Simulation summary

compound & symmetry & system & theory & remark & result \\
\hline
GeGa$_2$O$_4$ & Ama2 & tin-for-gallium substitution (Sn$_{Ga}$), 1 in 12 & DD-r²SCANH & - & computed widest gap near the Fermi level 3.115 eV; computed gap between filled and empty levels 3.115 eV; net spin moment of the cell 1 μB; largest spin moment on one atom 0.217 μB \\
La2Rh2Pd & Immm & - & HSE06 hybrid DFT & doubtful: it includes the strain energy of another functional's geometry & energy of formation -0.88 eV/atom \\
Hf3Ge2 & P4/mbm & Cd substituting for Hf (4-fold site), 1 in 18 & r2SCAN meta-GGA & - & density of states within about 0.4 eV of the Fermi level 0.482 states/eV per atom \\
V$_5$BGe$_3$ & P6$_3$/mcm & chromium-for-vanadium substitution (Cr$_{V}$) (8-fold site), 1 in 20 & r2SCAN meta-GGA & - & lattice constant a 7.295 Å; lattice constant c 4.895 Å; mean distance from the doped site to its 8 nearest neighbours 2.500 Å; change in volume per atom -0.415 % \\
Zr4IrGa & I422 & (100) surface, 16.5 Å film & HSE06 hybrid DFT & - & computed band gap 0.00 eV \\
BaAl$_2$S$_4$ (barium thioaluminate) & I422 & (100) facet, 11.5 Å film & HSE06 hybrid DFT & - & electron affinity 2.41 eV \\
Bi$_2$SnHg & R$\bar{3}$m & (11$\bar{2}$0) facet, 6.6 Å film & r2SCAN meta-GGA & - & surface energy 0.39 J/m2 \\
PdTiZr & P4/nmm & - & r2SCAN meta-GGA & - & density of states within about 0.4 eV of the Fermi level 0.769 states/eV per atom \\
ordered MgGeSb$_{1.5}$As$_{0.5}$ & C2 & - & PET-OMat-S+D3(BJ) (machine-learned potential) & - & volume 29.3 Å³/atom \\
ScYSe$_2$ & P4/mmm & tellurium-for-selenium substitution (Te$_{Se}$) (next to 2 Sc and 4 Y), 1 in 16 & SOGGA & - & density of states within about 0.4 eV of the Fermi level 0.577 states/eV per atom \\
WC-type ZrSe & P$\bar{6}$m2 & (11$\bar{2}$0) facet, 21.2 Å film & DFT (PBEsol) & - & work function 3.45 eV \\
Ba$_2$As & Fm$\bar{3}$m & - & vdW-DF3-opt2 & - & density of states within about 0.2 eV of the Fermi level 0.788 states/eV per atom; mean Fermi velocity 3.537 10⁵ m/s \\
FeB2 & P63/mmc & (10-10) surface, 9.6 Å film & DFT (PBEsol) & - & density of states within about 0.2 eV of the Fermi level 0.402 states/eV per atom; spin polarisation near the Fermi level -8.12 %; largest spin moment on one atom 0.796 μB \\
Al$_3$Mn$_4$ & - & (001) film, about 10 Å thick ({100} on the underlying cubic axes), with In for the outermost Al & DFT (PBEsol) & - & density of states within about 0.2 eV of the Fermi level 0.917 states/eV per atom; spin polarisation near the Fermi level 4.56 %; largest spin moment on one atom 0.710 μB \\
ScRu4Sn3 & I4/mmm & (100) surface, 4.5 Å film & r2SCAN meta-GGA & - & surface energy 1.74 J/m2 \\
Nb$_2$Ge & I4/mcm & neutral germanium vacancy (V$_{Ge}$), 24-atom cell & DFT (PBEsol) & - & density of states within about 0.4 eV of the Fermi level 0.777 states/eV per atom \\